Computed values

We ran evGW0@r2SCAN on GaSeBr7 (Pc) (uniaxially strained by +2% along [100]) and found that its computed smallest direct gap is 4.380 eV. We ran PBEsol+SOC on W2FePt9 (P4/mmm) and found that its density of states within about 0.4 eV of the Fermi level is 1.049 states/eV per atom, its largest spin moment on one atom is 3.153 μB and its largest orbital moment on one atom, in size is 0.075 μB. When Li4SiGeS6 (Cm) (+3% biaxial strain parallel to (001)) is calculated with HSE, the lattice constant a is 6.936 Å, the lattice constant b is 11.79 Å, the lattice constant c is 6.661 Å, the density is 2.168 g/cm³, the mean distance to the nearest neighbour is 2.226 Å and the shortest distance from S to its first shell of neighbours is 2.077 Å. We ran MACE-MPA-0 (machine-learned potential) on HfSiO4 (I41/amd) (+1% uniaxial strain along [001], other dimensions held) and found that its energy relative to the unstrained cell is 1.662 meV/atom and its uniaxial stress, positive in tension is 4.781 GPa. When Pd2AgCu3 (I4/mmm) (ordered, space group I4/mmm, 56% unlike pairs) is calculated with r2SCAN+SOC, the density of states within about 0.4 eV of the Fermi level is 0.270 states/eV per atom. We ran LDA+SOC on Cs2AgAuS2 (P-6m2) and found that its energy of formation is -0.7 eV per atom. We ran r2SCAN+SOC on Au6InAl (P4/mmm) and found that its energy of formation is -0.2 eV per atom. We ran GLLB-SC on Pb3Be3S2Se4 (Cm) (uniaxially strained by -1.5% along [010]) (remark: doubtful) and found that its mean electron mass is 1.07 electron masses. We ran optB88-vdW on C6H11NSe5 (P1) (pressure: 6 GPa) and found that its computed band gap is 1.1 eV. We ran PET-OMat-S (machine-learned potential) on Co3Ni3Ru2 (Pmmm) and found that its volume is 12 Å³ per atom. When Cd2PbSiAs4 (I-42m) is calculated with PET-OMat-S (machine-learned potential), the energy of formation is 0.0 eV per atom. When CH5NSe2 (Pc) (at 4 GPa) is calculated with HSE06+D3, the computed smallest direct gap is 1.643 eV. We ran GGA-PBEsol on AuGaS2 (P42/m) and found that its volume is 28 Å³ per atom. When Pd2Au2Sn (P3m1) is calculated with GGA-PBEsol, the energy of formation is -0.2 eV per atom. When Sc2Si4O11 (P-1) (uniaxially strained by +1.6% along [100]) is calculated with r2SCAN+rVV10, the mean electron mass is 1.41 electron masses. When TiSi4C5 (R3m) is calculated with GGA-PBEsol, the computed band gap is 1.1 eV. When TiNb11 (Cmmm) (uniaxial [100] strain of -3%, laterally clamped) is calculated with HSE, the computed band gap is 0.0 eV. We ran GGA-PBEsol on VAu6Li (P4/mmm) (at the lattice parameters of VAu6Cu) and found that its net moment is 0.0 μB per atom. When Au5Al (P4/mmm) is calculated with PET-OMat-S (machine-learned potential) (remark: doubtful: it relaxed to a cell whose proportions differ from the given one's by over 8%), the energy of formation is -0.2 eV per atom. We ran r²SCAN on MgPb4SSe4 (I4/m) (-1% biaxial strain parallel to (001)) and found that its mean electron mass is 0.22 electron masses. When NaFeH3 (P63/mmc) (parallel magnetic moments) is calculated with MGGAC, the density of states within about 0.4 eV of the Fermi level is 0.323 states/eV per atom, the spin polarisation near the Fermi level is -66.64 % and the largest spin moment on one atom is 2.097 μB. We ran HSE on Sr2AuO2I (R-3m) and found that its computed smallest direct gap is 3.750 eV. When Rb2CdGeTe4 (I-42m) is calculated with GGA-PBEsol, the volume is 34 Å³ per atom. We ran r²SCAN on Ba2Ir3O8 (C2/m) (remark: doubtful: the average over energy may be far from the value at the Fermi level itself, and can even change the other way) and found that its density of states within about 0.4 eV of the Fermi level is 0.451 states/eV per atom. When NiAu2AgIn2 (R3m) is calculated with GGA-PBEsol, the density of states within about 0.2 eV of the Fermi level is 0.522 states/eV per atom. We ran HSE on NbTi2SSe5 (P3m1) (+2% biaxial strain in the (0001) plane) and found that its computed band gap is 0.0 eV. We ran mBEEF on ZrB (Pnma) and found that its volume is 13 Å³ per atom. When Gd2C (R-3m) is calculated with HSE, the density of states within about 0.2 eV of the Fermi level is 0.382 states/eV per atom, the spin polarisation near the Fermi level is 24.75 % and the largest spin moment on one atom is 7.175 μB. We ran DFT-LDA on Ru2As3P (Pm) and found that its hole mass (harmonic mean over directions) is 0.262 m_e. We ran WC on Sr2Zn4GeSi3 (P-4m2) (+2% biaxial strain in the (001) plane) and found that its computed band gap is 0.0 eV. We ran r²SCAN on MgCoNi3O8 (R-3m) (+3% biaxial strain in the (11-20) plane) and found that its strain normal to the (11-20) plane is -1.300 %. We ran HSE on CrAu3 (I4/mmm) and found that its volume is 17 Å³ per atom.